DFT results

compound & functional & remark & bond strength (BDE, 0 K) [eV] \\
\hline
the gas-phase dissociation NiOBr → NiBr + O & ωB97M-V//ωB97X-D3(BJ) & not checked against measurements; the double hybrid and the other functionals disagree & 3.13 \\
the gas-phase dissociation P(vinyl)2 → P(vinyl) + C2H3 & B2GP-PLYP-D3(BJ)//ωB97X-D3(BJ) & not checked against measurements & 3.18 \\